formula & symmetry & case & method & remark & result \\
\hline
adjacent Nb-on-W and P-on-Se substitution pair in suspended monolayer 2H-WSe$_2$ & - & - & r2SCAN+rVV10 + spin-orbit coupling & depends on the cell's size; a carrier spreads over the cell; such values missed their lab check & (0/-1) acceptor level above the valence band 0.41 eV; (0/-1) acceptor level below the conduction band 1.00 eV; ε(0/-1) − E$_{vac}$ -4.68 eV \\
cubic BAs & - & $\mathrm{H_{i}}$ defect, net spin 1 μB at charge 0 and 0 μB at charge -1, in a metastable form at charge 0 & r2SCAN & this method missed its lab check & (0/-1) acceptor level above the valence band 0.43 eV; (0/-1) acceptor level below the conduction band 0.94 eV \\
4H-SiC & P63mc & Mg on Si's site next to a vacancy of Si, on the quasi-cubic site of Si and the quasi-cubic site of Si, net spin 1 μB at charge +1 and 0 μB at charge 0 & DD-r2SCAN & the spin is unsure; may be a broken-symmetry spin state; the same atoms are lower as another defect & (+1/0) donor level above the valence band 0.49 eV; (+1/0) donor level below the conduction band 3.01 eV \\
rutile GeO2 & P42/mnm & N on O's site, net spin 1 μB at charge 0 and 0 μB at charge -1 & HSE06 & - & (0/-1) acceptor level above the valence band 2.23 eV; (0/-1) acceptor level below the conduction band 1.54 eV \\
tetragonal PbTiO$_3$ & P4mm, #99 & $\mathrm{Ag_{i}}$ defect & DD-RSH-CAM & a lower state may be missing; less sure for a partly filled d or f shell; this method missed its lab check & (+3/+1) transition level above the valence band 0.64 eV; (+3/+1) transition level below the conduction band 3.22 eV \\
Si$_2$CN$_4$ & Aea2, #41 & $\mathrm{Ir_{Si}}$ defect & G₀W₀@r2SCAN + r2SCAN relaxation energies & spin-orbit coupling matters here, and is left out; less sure for a partly filled d or f shell; a charge may not be stable; the carriers may be the host's own; the host's gap may be too narrow; not converged with the cell's size; not checked against measurements & (+2/+1) double donor level above the valence band 0.45 eV \\
rhombohedral perovskite LaAlO$_3$ & - & $\mathrm{Ru_{La}}$ defect & r2SCAN with HSE06 band edges & less sure for a partly filled d or f shell; r2SCAN misplaces the host's 4f levels; the host's gap may be too narrow & (-1/-2) double acceptor level above the valence band 3.68 eV; (-1/-2) double acceptor level below the conduction band 1.64 eV \\
ordered AlSb0.125As0.875 & F-43m & bismuth incorporated on the aluminum sublattice, ordered-alloy host, Wyckoff position 16e, coordinated by 4 As atoms (mean bond length 2.48 Å) & HSE06 & spin-orbit coupling matters here, and is left out & (+1/0) donor level above the valence band 0.72 eV; (+1/0) donor level below the conduction band 0.94 eV \\
zinc-blende GaAs & - & $\mathrm{W_{i}}$ defect, net spin 1 μB at charge +1 and 0 μB at charge 0 & HISS & this method missed its lab check & (+1/0) donor level above the valence band 1.17 eV; (+1/0) donor level below the conduction band 0.55 eV \\
ordered Hf$_{0.5}$Zr$_{0.5}$O$_2$ & Pc, #7 & $\mathrm{La_{Zr}}$ defect, net spin 2 μB at charge +1 and 1 μB at charge 0 & HISS & the same atoms are lower as another defect; the host itself traps this carrier about as well; this method missed its lab check & (+1/0) donor level above the valence band 0.99 eV; (+1/0) donor level below the conduction band 5.50 eV \\
ordered Mg$_{0.25}$Zn$_{0.75}$Se & P$\bar{4}$3m, #215 & $\mathrm{Pd_{Zn}}$ defect, an ordered alloy & r2SCAN with HSE06 band edges & less sure for a partly filled d or f shell; the host's gap may be too narrow & (+1/0) donor level above the valence band 0.62 eV; (+1/0) donor level below the conduction band 2.01 eV; (0/-1) acceptor level above the valence band 1.53 eV; (0/-1) acceptor level below the conduction band 1.11 eV \\
MgO & Fm$\bar{3}$m, #225 & $\mathrm{Pb_{Mg}}$ defect, net spin 1 μB at charge +1 and 0 μB at charge 0 & HSE06 & - & (+1/0) donor level above the valence band 3.10 eV; (+1/0) donor level below the conduction band 3.44 eV \\
bixbyite In$_2$O$_3$ & - & $\mathrm{H_{i}}$-$\mathrm{N_{O}}$ complex, net spin 1 μB at charge +1 and 0 μB at charge 0, in a metastable form at charge +1 & HISS & one charge is never the lowest (negative U); this method missed its lab check & (+1/0) donor level above the valence band 1.27 eV; (+1/0) donor level below the conduction band 2.28 eV \\
stibnite Sb$_2$S$_3$ & - & $\mathrm{P_{i}}$ defect & DD-RSH-CAM & a lower state may be missing; a charge may not be stable; this method missed its lab check & (-1/-3) transition level above the valence band 1.61 eV; (-1/-3) transition level below the conduction band 0.20 eV \\
m-HfO$_2$ & - & $\mathrm{Sc_{Hf}}$-$\mathrm{Nb_{Hf}}$ complex, in its lowest form at each charge & DD-r2SCAN & not checked against measurements & (+1/0) donor level above the valence band 0.86 eV; dε(+1/0)/dP, referenced to the VBM -3 meV/GPa; pressure derivative of the (+1/0) level depth below the conduction-band minimum 11 meV/GPa \\
fluorite CaF$_2$ & - & $\mathrm{La_{Ca}}$ defect, net spin 1 μB at charge 0 and 0 μB at charge -1, in a metastable form at charge 0 & DD-r2SCAN & - & (0/-1) acceptor level above the valence band 10.85 eV; (0/-1) acceptor level below the conduction band 1.92 eV \\
cubic Dy$_2$O$_3$ & - & $\mathrm{B_{i}}$ defect & r2SCAN with HSE06 band edges & a lower state may be missing; the host's gap may be too narrow; 4f levels left out & (0/-2) transition level above the valence band 4.90 eV; (0/-2) transition level below the conduction band 0.55 eV \\
beta-Si$_3$N$_4$ & - & $\mathrm{Ti_{Si}}$-$\mathrm{C_{Si}}$ complex, net spin 0 μB at charge 0 and 1 μB at charge -1, in a metastable form at charge 0 & HISS & this method missed its lab check & (0/-1) acceptor level above the valence band 3.20 eV; (0/-1) acceptor level below the conduction band 3.43 eV \\
β-Ga$_2$O$_3$ & - & $\mathrm{V_{O}}$-$\mathrm{N_{O}}$ complex, on the O site with 4 Ga neighbours at a mean 2.01 Å and the O site with 3 Ga neighbours at a mean 1.87 Å, net spin 1 μB at charge +2 and 0 μB at charge +1, in a metastable form at charge +1 & DD-r2SCAN & - & (+2/+1) double donor level above the valence band 3.12 eV; (+2/+1) double donor level below the conduction band 2.42 eV \\
cubic Y2O3 & Ia-3 & interstitial O, net spin 1 μB at charge -1 and 0 μB at charge -2 & r2SCAN & one charge is never the lowest (negative U); this method missed its lab check & (-1/-2) double acceptor level above the valence band 1.05 eV; (-1/-2) double acceptor level below the conduction band 3.62 eV \\
cubic Sc2O3 & Ia-3 & Mg on Sc's site next to N on O's site, in its lowest form at each charge & r2SCAN & not checked against measurements & (+2/+1) double donor level above the valence band 1.39 eV; dε(+2/+1)/dP, referenced to the VBM -24 meV/GPa; pressure derivative of the (+2/+1) level depth below the conduction-band minimum 32 meV/GPa \\
GaAl3P4 & P-43m & Li on Al's site, an ordered alloy & HSE06 & - & (-1/-2) double acceptor level above the valence band 0.78 eV; (-1/-2) double acceptor level below the conduction band 1.52 eV \\
C & Fd$\bar{3}$m, #227 & $\mathrm{Be_{C}}$-$\mathrm{B_{C}}$ complex, in its lowest form at each charge & HSE06 & - & (0/-1) acceptor level above the valence band 0.69 eV; dε(0/-1)/dP, referenced to the VBM -2 meV/GPa; pressure derivative of the (0/-1) level depth below the conduction-band minimum 7 meV/GPa \\
alpha-quartz SiO$_2$ & - & $\mathrm{S_{O}}$-$\mathrm{As_{Si}}$ complex, in its lowest form at each charge & HSE06 & not checked against measurements & (0/-1) acceptor level above the valence band 4.28 eV; dε(0/-1)/dP, referenced to the VBM -1 meV/GPa; pressure derivative of the (0/-1) level depth below the conduction-band minimum 106 meV/GPa \\
ordered Ga$_{0.875}$Al$_{0.125}$As & F$\bar{4}$3m, #216 & $\mathrm{Pd_{Al}}$ defect, an ordered alloy & DD-RSH-CAM & spin-orbit coupling matters here, and is left out; less sure for a partly filled d or f shell & (+1/0) donor level above the valence band 0.22 eV; (+1/0) donor level below the conduction band 1.49 eV; (0/-1) acceptor level above the valence band 0.62 eV; (0/-1) acceptor level below the conduction band 1.09 eV \\
Al$_7$BN$_8$ & Cm, #8 & $\mathrm{Fe_{i}}$ defect, an ordered alloy & DD-RSH-CAM & a lower state may be missing; less sure for a partly filled d or f shell; this method missed its lab check & (+3/+2) triple donor level above the valence band 1.98 eV; (+3/+2) triple donor level below the conduction band 3.91 eV; (+2/+1) double donor level above the valence band 2.73 eV; (+2/+1) double donor level below the conduction band 3.16 eV; (+1/-1) transition level above the valence band 4.15 eV; (+1/-1) transition level below the conduction band 1.75 eV \\
chlorine adatom on a single layer of GaTe in vacuum, with no substrate & - & - & HSE06 & such values missed their lab check & (+1/0) donor level above the valence band 0.63 eV; (+1/0) donor level below the conduction band 1.54 eV; ε(+1/0) − E$_{vac}$ -5.10 eV; (0/-1) acceptor level above the valence band 1.16 eV; (0/-1) acceptor level below the conduction band 1.01 eV; ε(0/-1) − E$_{vac}$ -4.57 eV \\
tetragonal BaTiO$_3$ & P4mm, #99 & $\mathrm{Cd_{Ba}}$ defect & r2SCAN with HSE06 band edges & the perfect host is probably unstable at 0 K; the carriers may be the host's own; a charge may not be stable; the host's gap is unsure; the carriers probably lie mostly on the host's atoms & (+2/0) transition level above the valence band 0.54 eV; (+2/0) transition level below the conduction band 2.76 eV \\
B$_4$C & Cm, #8 & $\mathrm{Ag_{i}}$ defect & G₀W₀@r2SCAN + r2SCAN relaxation energies & a lower state may be missing; less sure for a partly filled d or f shell; a charge may not be stable; the host's gap may be too narrow; the guest may have taken a host atom's site; not converged with the cell's size; not checked against measurements & (-1/-2) double acceptor level above the valence band 3.47 eV; (-2/-3) triple acceptor level above the valence band 3.40 eV \\
YAl$_3$N$_4$ & Cm, #8 & $\mathrm{Bi_{Y}}$ defect, an ordered alloy & DD-RSH-CAM & spin-orbit coupling matters here, and is left out & (+2/+1) double donor level above the valence band 2.25 eV; (+2/+1) double donor level below the conduction band 2.01 eV; (+1/0) donor level above the valence band 2.89 eV; (+1/0) donor level below the conduction band 1.37 eV; (0/-1) acceptor level above the valence band 4.07 eV; (0/-1) acceptor level below the conduction band 0.19 eV \\
wurtzite BeO & - & $\mathrm{Fe_{Be}}$ defect & r2SCAN with HSE06 band edges & less sure for a partly filled d or f shell; the host's gap may be too narrow; this method missed its lab check & (+1/0) donor level above the valence band 3.79 eV; (+1/0) donor level below the conduction band 5.77 eV; (0/-1) acceptor level above the valence band 6.59 eV; (0/-1) acceptor level below the conduction band 2.98 eV; (-1/-2) double acceptor level above the valence band 8.71 eV; (-1/-2) double acceptor level below the conduction band 0.86 eV \\
an adatom of N on free-standing monolayer 1T-ZrS2 & - & - & HSE06 & the same atoms are lower as another defect; such values missed their lab check & (+1/0) donor level above the valence band 0.89 eV; (+1/0) donor level below the conduction band 1.17 eV; ε(+1/0) − E$_{vac}$ -6.22 eV; (0/-1) acceptor level above the valence band 1.54 eV; (0/-1) acceptor level below the conduction band 0.51 eV; ε(0/-1) − E$_{vac}$ -5.57 eV \\